| Compound | Space group | Method | Average volume per atom [Å^3/atom] |
|---|---|---|---|
| Ac3Ni2MnO9 | P-3m1 | r2SCAN+U | 12.1 |